Simulation summary

crystal, system, functional, remark, stable charge state across the a-InGaZnO4 band gap [e]
an O vacancy with added H near the interface of amorphous SiO2 on amorphous InGaZnO4, 6.3 Å into the amorphous InGaZnO4 from interface 2, HSE06, one site in one model; shallow levels aren't counted; the passivant doesn't stay bonded at the defect, 3
O-deficient site (V_O) with added Cl close to the a-Al2O3/a-InGaZnO4 interface, at a depth of 0.2 Å in amorphous InGaZnO4 from interface 1, HISS, one site in one model; shallow levels aren't counted, 1